- Co3NiSi2 (Pmn21, orthorhombic), neutral point defect Ni_Si (next to 8 Co and 2 Ni), 24-atom cell, from the pure elements: r²SCAN defect formation energy 1.92 eV
- La3Y3ScSe8 (R-3m, rhombohedral), neutral point defect Sc_La, 30-atom cell: r²SCAN electronic density of states near the Fermi level (within about 0.4 eV) 0.535 states/eV per atom
- Ti3C2Si MAX phase, point defect S_C, 1 in 16: r²SCAN cell length a 3.086 Å, lattice parameter c 17.74 Å, mean dopant–neighbour distance over the 6 closest atoms 2.283 Å, per-atom volume change ΔV/V0 1.591 %
- Ti3Zn2Ga (110) surface (P4/mmm, tetragonal), 7.9 Å film: HSE06 theoretical energy band gap 0.00 eV
- KScSe2 (R-3m), (11-20) surface, 3.9 Å film: LDA (remark: doubtful: it includes the strain energy of another functional's geometry) surface formation energy 0.47 J m-2
- LuPb2 (100) surface (I4/mmm, tetragonal), 5.8 Å film: PBEsol work function φ 3.22 eV
- MoN (P63/mmc): LDA electronic density of states near the Fermi level (within about 0.4 eV) 0.435 states/eV per atom
- Y3PdAl5 (10-10) surface (P-62m, hexagonal), 12.1 Å film: r2SCAN+SOC electronic density of states near the Fermi level (within about 0.2 eV) 0.632 states/eV per atom
- PbSnSSe (Cm): HSE06 cell length a 14.75 Å, unit-cell edge length b 4.159 Å, lattice parameter c 8.918 Å, volumetric mass density 6.566 g/cm^3, mean NN distance 2.691 Å, lattice angle β of the conventional cell 126.1 deg
- GeBiSbTe4 (P2), neutral Sb interstitial, 28-atom cell, from the pure elements: AM05 (remark: doubtful: it includes the strain energy of another functional's geometry) defect formation energy -0.56 eV
- delta-GaSe (P63mc, hexagonal): rev-vdW-DF2 formation energy -0.56 eV atom⁻¹; vs experimental value: GaSe (phase not stated): formation enthalpy = -38 kcal/mol, or -0.824 eV/atom (298 K)
- Cs2RbFeF6 (Fm-3m), neutral Rb interstitial, 30-atom cell, from the pure elements: r²SCAN defect formation energy 1.31 eV
- Mg3Sc3CuGe2 (P31m): PBEsol electronic density of states near the Fermi level (within about 0.4 eV) 0.478 states/eV per atom
- HgTl, slab cut parallel to the (110) plane, about 11 Å thick, with Zn for the outermost Hg: PBEsol+D3(BJ) electronic density of states near the Fermi level (within about 0.2 eV) 0.465 states/eV per atom
- MgCdZn2S4 (P3m1): r²SCAN cell length a 3.934 Å, lattice parameter c 12.96 Å
- CaLaNiCu (Amm2, orthorhombic): PBEsol lowest Γ-point phonon frequency excluding acoustic modes (imaginary reported as negative) 86.37 cm^-1